crystal	case	theory	energy of mixing from SbVSe4 and SbVTe4 as such sheets [meV/atom]
SbVTe₂Se₂	2D slab	SevenNet-0 (machine-learned potential)	-4.563